Simulation summary

Task: estimate the r2SCAN meta-GGA result for hafnium titanium zinc nitride (HfTiZnN) (P2/m) (SL with (m, n) = (1, 1)).
Answer: mean distance from Ti to its 3 nearest neighbours 2.134 Å and mean distance from Hf to its 3 nearest neighbours 2.182 Å